Crystal & Symmetry & Case & Theory & Remark & Common logarithm of the equilibrium pair formation constant at 100 °C (pairs over the product of unbound solutes, each normalised per host atom, at infinite dilution) & Common logarithm of the equilibrium pair formation constant at 400 °C (pairs over the product of unbound solutes, each normalised per host atom, at infinite dilution) \\
\hline
Ru & P6_3/mmc, No. 194 & pair of substitutional manganese (replacing ruthenium) and interstitial hydrogen atoms, 96 atoms in the defect-free supercell & r²SCAN & not checked against measurements; the functionals find different magnetic states; this functional magnetizes the host in some of these cells, perhaps spuriously; only an order of magnitude, with no vibrational entropy & 2.1 & 1.7 \\
Mo & Im-3m & Cl-O pair (Cl on Mo's site and interstitial O), 108-site supercell & r²SCAN & not checked against measurements; the interaction reaches far, so further shells and periodic images may matter; only an order of magnitude, with no vibrational entropy & 27.2 & 14.8 \\